Simulation summary

Within DD-PBE0 on HSE06 geometries, the (Zr_Si–Hᵢ) defect complex in alpha-quartz silica [P3₂21] (charge 0, spin 1/2, about C1 symmetry, nucleus: Si with 4 O at 1.61 to 1.62 Å, 4.93 Å from the atom with the most spin) (remark: this charge is never the stable one; the isotropic part lacks core polarization) is found to have a ²⁹Si isotropic hyperfine coupling constant of -14.3 MHz and a ²⁹Si dipolar hyperfine coupling T (A∥ = a_iso + 2T) of -0.81 MHz.
gaseous C2F3I (name: trifluoroiodoethylene) was studied in ωB97M-V//ωB97X-D3(BJ), where its proportion of I 5p character in the vertically ionised molecular orbital equals 44 %, its proportion of C 2p character in the vertically ionised molecular orbital equals 35 %, its proportion of F 2p character in the vertically ionised molecular orbital equals 16 %, its ionized-orbital character not attributable to occupied free-atom shells (vertical ionization) equals 5 % and its root-mean-square orbital radius r_rms of the electron removed by vertical ionization equals 1.9 Å.
Within harmonic transition-state theory on rev-vdW-DF2, Mo(OH)* → Mo* + OH* on the Mo(321) surface (remark: this method missed its lab check on barriers) is found to have a log10 of the forward rate constant in s⁻¹ at 200 °C of 8.1, a log10 of the forward rate constant in s⁻¹ at 300 °C of 8.9, a log10 of the forward rate constant in s⁻¹ at 400 °C of 9.5 and a base-10 logarithm of the per-site reverse rate constant in s⁻¹ at 300 °C and unit coverages of 6.8.
Within r2SCAN meta-GGA, an O atom (bonded to 3 Ga; 3.66 Å from the defect) at interstitial H (charge -1; as H on metal; nearest metals Ga at 1.5 Å, Zn at 2.7 Å, Ga at 2.8 Å, Ga at 3.0 Å and In at 3.0 Å) in low-density a-InGaZnO₄ model with ρ = 5.24 g·cm⁻³ (remark: such values missed their lab check; a learned potential made the glass; usually not the lowest form at this charge) is found to have a nuclear quadrupole coupling constant C_Q of ¹⁷O of 6.10 MHz and an electric field gradient asymmetry parameter of 0.11.
Within one-shot HSE06 on r2SCAN+rVV10 orbitals and geometries, a free-standing wurtzite (P6_3mc) ZnO(101̄0) slab with 6 cation layers (nothing adsorbed on either face) (remark: not checked against measurements) is found to have a surface energy γ (mean of both faces) of 1.0 J m-2 and an E − E_bulk(wurtzite, P63mc) of 176.3 meV per cation.
Within r2SCAN+rVV10, a slab model of the orthorhombic Pbcn Hf₀.₅Zr₀.₅O₂ (111) surface (free-standing, 3 cation layers) (Miller indices referred to a 4.9 × 5.7 × 5.2 Å cell, alternating Hf and Zr planes, clean surface) (remark: not checked against measurements; it may have no barrier to the lower form; only metastable) is found to have a mean bond distance from O to its 2 nearest-neighbor cations at the surface where the vacuum level is lower of 1.98 Å, an average Bader charge of O bonded to 2 cations at the surface with the lower vacuum level of -1.27 e, a mean bond distance from O to its 3 nearest-neighbor cations at the surface where the vacuum level is lower of 2.13 Å and an average Bader charge of O bonded to 3 cations at the surface with the lower vacuum level of -1.35 e.
An In atom (bonded to 6 O; 3.23 Å from the defect) at an O vacancy holding one H (charge +1; as H on metal; the missing O was bonded to 1 In and 2 Ga; nearest metals Ga at 1.8 Å, In at 2.0 Å, Ga at 2.7 Å, Ga at 3.0 Å and In at 3.2 Å) in indium gallium oxide (amorphous, 1 In per 1 Ga) was studied in HSE06 on r2SCAN geometries (remark: such values missed their lab check, which had only other elements; a learned potential made the glass), where its C_Q(¹¹⁵In) equals 189 MHz.
Within HSE06 on r2SCAN geometries, an In atom (bonded to 5 O; to 6 O without the defect; 2.37 Å from the defect) at an O vacancy holding one H (charge +1; as H on metal; the missing O was bonded to 3 In and 1 Ga; nearest metals Ga at 1.8 Å, In at 2.4 Å, In at 2.5 Å, In at 2.5 Å and Ga at 3.6 Å) in amorphous multicomponent oxide with In, Ga and Zn cations in a mole ratio of 2:1:2 (remark: such values missed their lab check, which had only other elements; a learned potential made the glass) is found to have a C_Q(¹¹⁵In) of 121 MHz.